{"compound": "K2InBr4Cl", "space_group": "I4mm", "method": "DFT (r2SCAN)", "cell volume per atom [Å3/atom]": 35.9}
{"compound": "tetragonal RuPb2", "space_group": "P4/mmm, no. 123", "method": "DFT (r2SCAN)", "cell volume per atom [Å3/atom]": 23.9}
{"compound": "monoclinic SrCaPtCuAl4", "space_group": "C2, no. 5", "system": "C2 ordering", "method": "DFT (r2SCAN)", "cell volume per atom [Å3/atom]": 20.8}
{"compound": "tetragonal Sb2InSn", "space_group": "P4/mmm, no. 123", "system": "-1% (001) biaxial strain", "method": "optB88-vdW", "cell volume per atom [Å3/atom]": 29.9}
{"compound": "orthorhombic ScInGe", "space_group": "Cmcm, no. 63", "method": "hybrid DFT (HSE06)", "cell volume per atom [Å3/atom]": 20.9}
{"compound": "tetragonal K2ZrF4Br2", "space_group": "I4/mmm, no. 139", "method": "DFT (r2SCAN)", "cell volume per atom [Å3/atom]": 24.3}
{"compound": "tetragonal MgAl2Se4", "space_group": "P-42m, no. 111", "system": "P222 ordering", "method": "DFT (PBEsol)", "cell volume per atom [Å3/atom]": 24.8}
{"compound": "monoclinic Ag7Cu", "space_group": "C2/m, no. 12", "method": "GFN1-xTB (tight binding)", "cell volume per atom [Å3/atom]": 18.3}